First-principles data

N2SrZn2 (No. 164) | GGA-PBEsol | volume per atom: 13.2 Å³ per atom
CdI2-type RhTe2 | r²SCAN+rVV10 | ΔH_f: -0.44 eV per atom
ScGa2AlO6 (P4/mmm), at 3 GPa | GGA-PBEsol | relative change in volume ΔV/V_0: -2.301 %
ordered Hg0.25Cd0.75S0.5Te0.5 (No. 156) | Stillinger-Weber (force field) | modulus of rigidity (Hill average): 23.59 GPa | VRH-averaged elastic modulus E: 60.88 GPa | single-crystal elastic constant C11: 76.18 GPa | single-crystal elastic constant C12: 31.46 GPa | single-crystal elastic constant C13: 32.31 GPa | single-crystal elastic constant C33: 92.91 GPa
Sc4InN5 (I4/mmm) | GGA-PBE | single-crystal elastic constant C33: 327.2 GPa | single-crystal elastic constant C44: 143.2 GPa
cubic BaZrO3 (Pm-3m) | GGA-PBE | unit cell dimension a: 4.224 Å | theoretical density: 6.092 g/cc | mean nearest-neighbour (NN) spacing: 2.287 Å | shortest bond length from Zr to its first coordination sphere: 2.112 Å | longest Zr bond length in the first coordination shell: 2.112 Å [measured: a = 4.193 Å (cubic perovskite), density 6.26 g/cm³ (cubic, theoretical (X-ray) density)]
Sr2Zn4TlIn (R-3m) | PET-OMAD-S (machine-learned potential) | ΔH_f: -0.17 eV per atom
Re3Co3Pt2 (P-6m2) | LDA | density of states N(E) averaged over approximately E_F ± 0.2 eV: 1.041 states/eV per atom | spin polarization around the Fermi energy: -23.51 % | largest atomic spin magnetic moment: 0.697 μB